Calculated properties

r²SCAN+D4 run on triclinic SiHClF₆ [#1] finished: atomic volume = 16.5 A^3/atom
r²SCAN+rVV10 run on BeIn2I4 [P21] finished: atomic volume = 36.1 A^3/atom
DFT (PBE) run on hexagonal ThSnB [#194] finished: atomic volume = 20.7 A^3/atom
r²SCAN+rVV10 run on tetragonal PbInBSe₄ [#82] finished: atomic volume = 24.4 A^3/atom